- FeW2B2 (P4/mbm, #127): PBEsol magnetization μ_0M (PBEsol) 0.00 T